Simulation summary

* LaInCN2O2 in P3m1, no. 156: RPA@r2SCAN formation energy per atom -1.39 eV per atom
* TiMo3Se2Te6 in P3m1, no. 156, -2% axial strain in the [1-100] direction: rVV10 volume 25.4 Å3/atom